Simulation summary

When LiBe2F5 (space group Ccc2) is calculated with r2SCAN+rVV10, the ΔEf is -3.43 eV per atom.

When perovskite LaTmO3 is calculated with DFT (r2SCAN), the ΔEf is -3.85 eV per atom.

Experimentally, H2MoO4 (white, P-1) has a formation enthalpy of -250 kcal/mol (298 K). When MoO3·H2O (space group P21) (no spin) is calculated with r2SCAN+rVV10, the ΔEf is -1.64 eV per atom.

When KAu2 (space group P6/mmm) is calculated with DFT (r2SCAN), the ΔEf is -0.25 eV per atom.

Measurements on CdGeP2 (I-42d) find a formation enthalpy of -97.2 kJ/mol. When CdGeP2 chalcopyrite is calculated with r2SCAN+rVV10, the ΔEf is -0.16 eV per atom.

When LaPd2Ge (space group R-3m) is calculated with DFT (r2SCAN), the ΔEf is -0.82 eV per atom.

We ran DFT (r2SCAN) on ordered Cs0.75Li0.25Ga2 (space group I-4m2) and found that its ΔEf is -0.18 eV per atom.

When RaAg2 (space group P6/mmm) is calculated with DFT (r2SCAN), the ΔEf is -0.23 eV per atom.

When InNbTe2 (space group P-6m2) is calculated with vdW-DF3-opt2, the ΔEf is -0.32 eV per atom.

We ran DFT (r2SCAN) on Pd2AgAu (space group I4/mmm) and found that its ΔEf is -0.09 eV per atom.

Experiment gives PbI2 (trigonal, P-3m1) a formation enthalpy of -175.5 kJ/mol, or -0.6063 eV/atom (298 K). We ran r2SCAN+rVV10 on PbI2 (space group Pnma) and found that its ΔEf is -0.69 eV per atom.

We ran DFT (r2SCAN) on TlY(CO3)2 (space group R-3) and found that its ΔEf is -2.07 eV per atom.

When RbGeF3 (space group P21/m) is calculated with DFT (r2SCAN), the ΔEf is -2.64 eV per atom.

When SnP2S6 (space group C2) is calculated with r2SCAN+rVV10, the ΔEf is -0.37 eV per atom.

When BaPt2O4 (space group P-1) is calculated with DFT (r2SCAN), the ΔEf is -1.42 eV per atom.

When Mg2ScTaO6 (space group R-3) is calculated with r2SCAN+rVV10, the ΔEf is -3.31 eV per atom.